With HSE06, we obtain for the C_{N}–V_{N} complex in cubic BN (charge -1, spin 1/2, about Cs symmetry, nucleus: B with 3 N at 1.53 to 1.60 Å, with the most spin) (remark: the sign means little, as η is near 1) a quadrupole coupling eQVzz/h of ¹¹B of 0.39 MHz and a field-gradient asymmetry η of 0.98.